Calculated properties

| Compound | Case | Theory | Remark | Result |
|---|---|---|---|---|
| amorphous ZnSnO3 | reaction Zn-O + H2O → Zn-OH + H-O of one molecule with one Zn-O bond, at one 1.98 Å bond picked for a low product, with the attacked Zn bonded to 5 O, and the leaving O to 2 Zn and 2 Sn at angles of 94°, 102° and 108° to the bond | PBE0-D3(BJ) on r2SCAN+rVV10 geometries | barely checked against measurements; a learned potential made the glass; other bonds change too; probably about 0.2 eV too low, to judge by coupled cluster on molecules; the search is unsure in glasses with a metal; the attacked bond doesn't fully break | transition-state energy (relative to the free gas and the empty glass) 1.37 eV |
| a-HfSiO4 | reaction Hf-O + CH3OH → Hf-OCH3 + H-O of one molecule with one Hf-O bond, at one 2.11 Å bond picked as typical, with the attacked Hf bonded to 6 O, and the leaving O to 1 Si and 2 Hf at angles of 92° and 135° to the bond | r2SCAN on r2SCAN+rVV10 geometries | barely checked against measurements; a learned potential made the glass; other bonds change too; probably about 0.2 eV too low, to judge by coupled cluster on molecules; the search is unsure in glasses with a metal; the attacked bond doesn't fully break | transition-state energy (relative to the free gas and the empty glass) 1.88 eV; activation barrier (from the molecule's lowest state beside the bond) 1.12 eV |
| hydroxylated hexagonal La2O3(0001) (10.0 OH nm⁻²) | reaction O-H* + TiCl4 → O-TiCl3* + HCl (first ligand exchange), 1.20 nm² cell | r2SCAN+rVV10 | this method missed its lab check on barriers; the products lie above the transition state; the saddle covers only part of the step | transition-state energy (relative to the separated reactants) -2.70 eV |
| Si(100)-(2×1), with one Cl on each dimer atom | etch step (*O)2(*SiCl)SiCl + Cl(g) → (*O)2SiCl2 + *SiCl• (Cl• breaking the Si-Si dimer bond; O inserted in two of its back bonds), 1.18 nm² cell | HSE06-D3(BJ)//r2SCAN+rVV10 with a CCSD(T) cluster correction | this method missed its lab check on barriers; a lower path may exist; its electronic state is in doubt; semilocal DFT tends to lower or remove radicals' barriers; without the halogen atom's spin-orbit coupling | transition-state energy (relative to the separated reactants) 0.60 eV |
| amorphous Si2N2O with 1.7 NH2, 3.4 OH and 3.4 NH per nm² | etch step (*NH)2(*O)SiF + HCl(g) → (*NH)(*O)SiClF + *NH2 (HCl breaking the Si-N back bond), at the Si that starts bonded to F at 1.59, O at 1.64, N at 1.69 and N at 1.71 Å, whose 1.71 Å bond breaks, 1.18 nm² cell | HSE06-D3(BJ)//r2SCAN+rVV10 | r2SCAN+rVV10 missed its lab check on barriers; a higher saddle may lie on the way; its edge-sharing tetrahedra may be unusually reactive; one patch of a glass that a learned potential made; one site of one small amorphous model; the saddle covers only a later part of the step; the surface is metastable, as it has a lower form | transition-state energy (relative to the separated reactants) 0.13 eV |
| a-GeSe | reaction Ge-Se + H2O → Ge-OH + H-Se of one molecule with one Ge-Se bond, at one 2.47 Å bond picked as typical, with the attacked Ge bonded to 2 Se and 2 Ge, and the leaving Se to 3 Ge at angles of 111° and 116° to the bond | PBE0-D3(BJ) on r2SCAN+rVV10 geometries | barely checked against measurements; a learned potential made the glass; probably about 0.2 eV too low, to judge by coupled cluster on molecules | transition-state energy (relative to the free gas and the empty glass) 1.62 eV; activation barrier (from the molecule's lowest state beside the bond) 1.78 eV |
| silanol-terminated SiO2(101) in the α-cristobalite structure, α_OH = 4.9 OH/nm² (single silanols only) | reaction O-AlMeCl* + OH → O-AlCl(OH)* + Me (ligand's substitution by a radical; following O-H* + AlMe2Cl → O-AlMeCl* + CH4; the grafted Al is bonded to one O and one OH of the surface), 1.63 nm² cell | HSE06-D3(BJ)//r2SCAN+rVV10 | not checked against measurements; a barrierless path may exist; the saddle may be that of another motion | transition-state energy (relative to the separated reactants) -1.22 eV; reverse barrier (from the adsorbed products) 0.73 eV |
| amorphous SiO_x (x = 1.75) in a supercell of composition Si40O70 | reaction Si-Si + HCl → Si-Cl + H-Si of one molecule with one Si-Si bond, at one 2.29 Å bond picked as typical, with the attacked Si bonded to 3 O and 1 Si, and the leaving Si to 3 O and 1 Si at angles of 108°, 109° and 111° to the bond | PBE0-D3(BJ) on r2SCAN+rVV10 geometries | barely checked against measurements; the glass is a bond-switching model; other bonds change too; probably about 0.2 eV too low, to judge by coupled cluster on molecules | transition-state energy (relative to the free gas and the empty glass) 1.82 eV; activation barrier (from the molecule's lowest state beside the bond) 2.23 eV |